First-principles data

GGA-PBEsol predicts that Ni_Co in Hf2CoCuGe2 (No. 160) (1 in 4) has a lattice parameter a of 4.119 Å, a lattice constant c of 20.18 Å, an avg. dopant–NN distance (8 neighbors) of 2.508 Å and a volume change per atom of 0.118 %.

GGA-PBEsol predicts that Ga substituting for Zn (site 3 of 5) in CdZn5S3Se3 (P3m1) (5% Ga) (remark: doubtful: the moment doesn't fit the electron count, so bands are partly filled on this k-mesh) has a calculated width of the largest electronic gap close to EF of 0.320 eV and a calculated HOMO-LUMO gap of 0.000 eV.

GGA-PBE predicts that the (0 1 0) face of Ta6CN5 (No. 38) (13.7 Å film) has a calculated band gap of 0.00 eV.

GGA-PBEsol gives the (1 1 1) face of Co3Mn (No. 221) (3.9 Å film) (remark: doubtful) a density of electronic states g(E) within roughly 0.2 eV on either side of the Fermi level of 2.154 states/eV per atom.

revPBE gives the (110) surface of CsRb3 (Fm-3m) (8.0 Å film) (remark: doubtful: it includes the strain energy of another functional's geometry) a γ_surf of 0.06 J/m².

GGA-PBEsol predicts that the (0 1 0) face of brookite TiO2 (13.8 Å film) has an average nearest-neighbor distance of 1.870 Å, a separation of the film's two opposite outermost atomic planes of 13.42 Å and a shortest interatomic distance of 1.789 Å.

LDA predicts that a sheet of 3R-MoSSe (1 layer) has a calculated minimum direct band gap of 1.746 eV.

r²SCAN predicts that a (10-10) film of K2RhF6 (about 10 Å thick, with Cs for the outermost K) has a total magnetic moment per atom of 0.11 μ_B/atom.

PET-OMat-S (machine-learned potential) predicts that the (0 0 1) face of ZnP2O6 (No. 15) (9.5 Å film) has a γ_surf of 0.95 J/m².

GGA-PBEsol predicts that the (11-20) face of CsRbClI (No. 160) (5.1 Å film) has an E_vac − E_VBM of 5.35 eV.

LDA predicts that the (1 0 0) face of ZrTiSi2 (No. 31) (7.4 Å film) has a density of electronic states g(E) within roughly 0.2 eV on either side of the Fermi level of 0.618 states/eV per atom.

r²SCAN gives v_P^{0} (site 6 of 7) in GaAl6P7 (No. 8) (42-atom cell, from the pure elements) a formation energy of 4.55 eV.

GGA-PBE predicts that the (11-20) surface of TiSiC2 (P3m1) (6.5 Å film) has a conduction band minimum below the vacuum level of 3.40 eV.

MACE-MPA-0 (machine-learned potential) predicts that MgInGaSnN4 (No. 6) has a mean atomic volume of 14.1 Å³/atom.

GGA-PBEsol predicts that HgZnTe2 (P3m1) has a mean atomic volume of 31.9 Å³/atom.

WC predicts that Co3Ag (No. 221) has a total magnetic moment per atom of 1.32 μ_B/atom.

GGA-PBEsol predicts that the (10-10) surface of δ′-NbN (P63/mmc) (5.1 Å film) has a density of electronic states g(E) within roughly 0.2 eV on either side of the Fermi level of 0.792 states/eV per atom.

LDA predicts that InGaSeTe (No. 160) has an elastic stiffness c13 of 13.18 GPa, an elastic stiffness c33 of 32.20 GPa, an elastic stiffness c44 of 10.41 GPa and a Hill-averaged Poisson ratio of 0.255.

HSE06@PBE gives the (0001) face of LuOF (No. 166) (12.4 Å film) a calculated band gap of 6.14 eV.

LDA gives the (11-20) face of ScAlN2 (No. 156) (5.0 Å film) a calculated minimum direct band gap of 1.803 eV.

SevenNet-l3i5 (machine-learned potential) gives Mg2HfTiO6 (No. 99) a mean atomic volume of 13.5 Å³/atom.

GGA-PBE gives the (0 1 0) face of HfTiN (No. 65) (3.7 Å film) (remark: doubtful: it includes the strain energy of another functional's geometry) a γ_surf of 2.52 J/m².

r²SCAN gives the (1 1 0) face of W2MoSi6 (No. 139) (4.5 Å film) (remark: doubtful: it includes the strain energy of another functional's geometry) a γ_surf of 2.32 J/m².

GGA-PBEsol gives the (11-20) face of rhombohedral LaCuO3 (8.2 Å film) a γ_surf of 0.99 J/m².

PW91 predicts that WMo3Te2S6 (Pm) has a directional harmonic mean hole mass ⟨1/mh*⟩⁻¹ of 1.009 mₑ.

PET-MAD-S 1.6 (machine-learned potential) gives RbSrCl3 (No. 127) a formation energy from the elements of -2.61 eV atom⁻¹.

GGA-PBE predicts that La2Ir2I (No. 194) has a density of electronic states g(E) within roughly 0.4 eV on either side of the Fermi level of 0.628 states/eV per atom.

GGA-PBE gives the (100) surface of SnSi5 (I-4m2) (7.9 Å film, hydrogen-capped) a conduction band minimum below the vacuum level of 3.65 eV.

GGA-PBEsol predicts that the (1 1 0) face of HfWCo (No. 69) (4.3 Å film) has an average nearest-neighbor distance of 2.421 Å, a separation of the film's two opposite outermost atomic planes of 2.462 Å and a shortest interatomic distance of 2.349 Å.

AM05 gives the (0 1 0) face of TaNbO5 (No. 8) (9.6 Å film) (remark: doubtful: it includes the strain energy of another functional's geometry) a γ_surf of 0.78 J/m².

r²SCAN gives the (11-20) face of AgRu (No. 187) (8.1 Å film) a density of electronic states g(E) within roughly 0.2 eV on either side of the Fermi level of 0.948 states/eV per atom.

GGA-PBE gives the (100) surface of PdNiGe2 (Pmn21) (5.3 Å film) an average nearest-neighbor distance of 2.386 Å, a separation of the film's two opposite outermost atomic planes of 3.598 Å and a shortest interatomic distance of 2.332 Å.